At the r2SCAN+rVV10 level, Cu$_{3}$(SeO$_{3}$)$_{2}$F$_{2}$ (space group C2/m) shows an isochoric specific heat at 298 K of 0.527 J/(g K).